Simulation summary

| formula | space group | functional | result |
|---|---|---|---|
| tetragonal intermetallic Rh2PtAl3 | P4/mmm, #123 | GGA-PBEsol | out-of-plane (c-axis) ρλ product 27.46 10⁻¹⁶ Ω m² |
| monoclinic Al2Si2AsP | Cm, #8 | r2SCAN meta-GGA | harmonic average of the effective mass of holes over crystal directions 0.276 m_0; max. Γ phonon freq. (computed cell) 487.1 cm-1; energy of mixing ΔE_mix (reference states: AlSiP and AlSiAs, both in space group P3m1) 1.379 meV per atom |